{"compound": "the gas-phase dissociation GeH2Br⁺ → GeH2⁺ (as loosely held pieces) + Br", "method": "ωB97M-V//ωB97X-D3(BJ)", "remark": "not checked against measurements", "0 K dissociation energy [eV]": 3.23}
{"compound": "gas-phase reaction AlMe2(dmp) → AlMe2 + dmp", "system": "dmp: 3-dimethylaminopropyl", "method": "a collision-limit estimate on ωB97M(2)//PBE0-D3(BJ)", "remark": "not checked against measurements", "upper limit of log10 k∞ (k∞ in s⁻¹) at 200 °C": -27.1, "upper limit of log10 k∞ (k∞ in s⁻¹) at 300 °C": -18.7, "upper limit of log10 k∞ (k∞ in s⁻¹) at 400 °C": -12.9}
{"compound": "[TiOCl₃(OH)]2- (solvent: water)", "system": "distorted tetragonal pyramidal, singlet", "method": "B3LYP-D4/C-PCM with no outer waters", "bond length r(O-H) at the H bearing the most positive charge [angstrom]": 0.969, "zero-point vibrational energy [kJ/mol]": 48.6, "co-ordination number of the titanium centre": 5}
{"compound": "scission of surface-bound CCO into surface-bound CO and a carbon adatom on Rh(111)", "method": "r²SCAN+rVV10//rev-vdW-DF2", "remark": "not checked against measurements; the slab's lower magnetic state isn't used", "energy change of the surface reaction, each species adsorbed on its own [eV]": -0.97}
{"compound": "the aqueous half-reaction [Sn(OH)(H2O)5]³⁺ + 2 e⁻ ⇌ [Sn(OH)(H2O)3]⁺ + 2 H2O", "method": "LC-ωPBE-D3(BJ)/SMD//B3LYP-D4 with no outer waters and a literature proton hydration energy", "remark": "the same calculation in ωB97M-V/SMD missed its lab check; the method's mean absolute error on like measurements is 0.44 V", "standard reduction potential vs. SHE [V]": 0.77}
{"compound": "second intermediate in the aqueous cleavage of the Si-Si bond of Si(OH)-Si under the dimer of a nine-atom cage cut from Si(100) and capped with H (a cluster model of silicon) by OH⁻", "system": "3 further explicit waters, etchant at 1 mol/L, associative path; at this point: with the bond broken and a new group on the center", "method": "ωB97M-V/SMD//B3LYP-D4", "IAO charge on the central Si atom [e]": 1.11, "intrinsic atomic orbital (IAO) charge of the departing silicon [e]": -0.32}
{"compound": "second transition state in the aqueous cleavage of the Si-C bond of Si(OH)3-CH=CH2 (a cluster model of a low-k film, as made or after a plasma) by acid hydrolysis with H3O⁺", "system": "3 further explicit waters, etchant at 1 mol/L, direct path with no adduct; at this point: Si-O forms and Si-C breaks", "method": "B3LYP-D4/C-PCM", "r(Si–C_leaving) [angstrom]": 2.554, "modulus of the imaginary frequency ωi [cm-1]": 41, "interatomic distance r(Si-O) for the developing bond [angstrom]": 3.020, "∠(incoming group···central atom–leaving group) [degrees]": 161}
{"compound": "Cl-terminated m-HfO₂(1̄11) (9.2 Cl nm⁻²)", "system": "reaction Hf* + 4 Cl* + C2H6(g) → Hf vacancy + HfCl3(C2H5)(g) + HCl(g) at a top Hf atom (originally bonded to 4 O and 3 Cl), periodic surface cell, 1.31 nm² in area", "method": "rev-vdW-DF2//r²SCAN+rVV10", "remark": "r2SCAN+rVV10 missed its lab check on which materials etch; includes the strain of a crowded layer; may include a rearrangement of the surface", "overall reaction energy per removed atom [eV]": 2.85}
{"compound": "AlN, layered hexagonal, buckling suppressed by constraint, B dopant on 16.7% of cation sites", "system": "in-plane cell vectors of the wurtzite phase's (0001) plane scaled by -3% biaxial strain, one special quasi-random Al₄₀B₈N₄₈ cell", "method": "PBEsol", "remark": "the same calculation in HSE06 missed its lab check", "calculated band gap Eg (counting any defect levels) [eV]": 2.81}
{"compound": "CF₃CHFCF₂ + F channel of gas-phase CF₃CHFCF₃ dissociation", "system": "parent molecule: 1,1,1,2,3,3,3-heptafluoropropane", "method": "r²SCAN-D4//ωB97X-D3(BJ)", "remark": "not checked against measurements", "0 K bond dissociation energy [eV]": 5.14}
{"compound": "ZnO:Sn (P63mc, [Sn] = 1.2×10²¹ cm⁻³, 2.78% of Zn sites)", "system": "non-SOC calculation, ordered array of neutral impurities, host at its undoped r2SCAN lattice constants", "method": "HSE06 on r²SCAN geometries", "remark": "not checked against measurements", "calculated VBM-referenced mean energy of the in-gap impurity band (IB) [eV]": 2.29, "calculated lower edge of the impurity band (IB) in the bandgap relative to EV [eV]": 1.73, "calculated upper edge of the dopant-induced band in the gap with respect to the valence-band maximum [eV]": 2.40, "electron occupancy of the impurity band in the bandgap [%]": 100, "Sn-projected weight of the in-gap impurity band [%]": 27, "contribution from the neighbours of Sn to the impurity band in the band gap [%]": 44}
{"compound": "reaction SiH3Cl* → SiH2Cl* + H* on Si-terminated CoSi2(111) precovered with 5.4 SiCl per nm²", "system": "slab area 1.12 × 10⁻¹⁴ cm² per cell", "method": "r²SCAN+rVV10//rev-vdW-DF2", "remark": "the same calculation in rev-vdW-DF2 missed its lab check on clean surfaces' barriers; DFT didn't follow the whole path", "activation energy from the adsorbed reactant [eV]": 0.59, "transition-state energy relative to the separately adsorbed products [eV]": 1.55}